Calculated properties

## BiPO4 (bismuth phosphate) in #11, hole carriers
r2SCAN+SOC results
S at carrier concentration 1e+18 cm⁻³ and T = 900 K: 756 μV K⁻¹
S at carrier concentration 1e+19 cm⁻³ and T = 900 K: 558 μV K⁻¹
S at carrier concentration 1e+20 cm⁻³ and T = 900 K: 363 μV K⁻¹
S at carrier concentration 1e+21 cm⁻³ and T = 900 K: 186 μV K⁻¹

## high-pressure clinoenstatite (magnesium metasilicate), negative charge carriers (e⁻)
r2SCAN+SOC results
S at carrier concentration 1e+18 cm⁻³ and T = 900 K: -527 μV K⁻¹
S at carrier concentration 1e+19 cm⁻³ and T = 900 K: -330 μV K⁻¹
S at carrier concentration 1e+20 cm⁻³ and T = 900 K: -150 μV K⁻¹

## V3CP in Cmcm
r²SCAN results
Δa/a0 in percent at a ΔV/V0 of 1%: 0.32
per cent change in b-axis length for a unit-cell volume change of 1 per cent: 0.49
% change in c per 1% change in cell volume: 0.19

## N3ScY2 in #164
r²SCAN results
ε_inf: 9.93
ε_ion: 59.4
refractive index n: 3.15
birefringence: 0.021
reflectivity below the band gap: 0.269
electronic polarizability αe: 14.5 Å³ per formula unit

## FeB4 (iron tetraboride) in #58
r²SCAN results
mean αL (1000 K): 9.6 10⁻⁶/K

## C4H8Li2O8 in #2
r2SCAN+rVV10 results
C rms displacement from equilibrium along a, ⟨u_a²⟩^(1/2), at 298 K: 0.111 Å
root mean square displacement (RMSD) of C along the crystallographic b axis at 298 K: 0.115 Å
rms vibrational amplitude of carbon in the c direction at 298 K: 0.108 Å
O rms displacement from equilibrium along a, ⟨u_a²⟩^(1/2), at 298 K: 0.127 Å
root mean square displacement (RMSD) of O along the crystallographic b axis at 298 K: 0.144 Å
rms vibrational amplitude of oxygen in the c direction at 298 K: 0.131 Å

## GeSe4Sn3 in #6
r2SCAN+rVV10 and r2SCAN results
k²_max (thickness-shear mode): 1.4 %
highest e31,f under substrate clamping: 0.25 C/m2
highest piezoelectric harvester figure of merit: 0.29 GPa

## BaLa2In2S7 in Pbam, electrons
r2SCAN+SOC results
maximum S²σ/τ at 300 K for abs(S) ≥ 100 μV/K: 2.1 ×10¹⁰ W/(m K² s)
maximum S²σ/τ at 600 K for abs(S) ≥ 100 μV/K: 8.2 ×10¹⁰ W/(m K² s)

## Ba2InTe5Y in #36
r2SCAN+rVV10 results
In rms displacement from equilibrium along a, ⟨u_a²⟩^(1/2), at 298 K: 0.118 Å
root mean square displacement (RMSD) of In along the crystallographic b axis at 298 K: 0.137 Å
rms vibrational amplitude of indium in the c direction at 298 K: 0.126 Å
Te rms displacement from equilibrium along a, ⟨u_a²⟩^(1/2), at 298 K: 0.111 Å
root mean square displacement (RMSD) of Te along the crystallographic b axis at 298 K: 0.118 Å
rms vibrational amplitude of tellurium in the c direction at 298 K: 0.119 Å

## Ruddlesden–Popper Nd2O5S2Ti2, at a temperature of 300 K
r²SCAN results
wavenumber below which modes carry 50% of the heat in a polycrystal with 100 nm grains: 103 cm-1
wavenumber below which modes carry 90% of the heat in a polycrystal with 100 nm grains: 346 cm-1

## Fe4O11Sr4 in #65, at a temperature of 600 K
r2SCAN+U results
wavenumber below which modes carry 50% of the heat in a polycrystal with 100 nm grains: 93 cm-1
wavenumber below which modes carry 90% of the heat in a polycrystal with 100 nm grains: 424 cm-1

## CdIn2Se4 (cadmium indium selenide) in #121, hole carriers
r2SCAN+SOC results
S at carrier concentration 1e+18 cm⁻³ and T = 600 K: 617 μV K⁻¹
S at carrier concentration 1e+19 cm⁻³ and T = 600 K: 422 μV K⁻¹
S at carrier concentration 1e+20 cm⁻³ and T = 600 K: 243 μV K⁻¹
S at carrier concentration 1e+21 cm⁻³ and T = 600 K: 107 μV K⁻¹

## BiPdSbO6 in P312, at 300 K
r²SCAN results
cubic force at classical thermal amplitudes (% of harmonic): 14
percentage of the inverse lifetime of heat-carrying phonons due to four-phonon collisions: 7
percentage of κ_lat carried by phonon coherences: 3

## BiNSr3 in #194, at a temperature of 600 K
r2SCAN+rVV10 results
cubic force at classical thermal amplitudes (% of harmonic): 22
percentage of the inverse lifetime of heat-carrying phonons due to four-phonon collisions: 22
percentage of κ_lat carried by phonon coherences: 11

## CaN4Si2Zn in #82
r²SCAN results
highest polar longitudinal optical phonon frequency: 999 cm-1

## AuRhS2 in #15, at a temperature of 300 K
r²SCAN results
wavenumber below which modes carry 50% of the heat in a polycrystal with 100 nm grains: 109 cm-1
wavenumber below which modes carry 90% of the heat in a polycrystal with 100 nm grains: 191 cm-1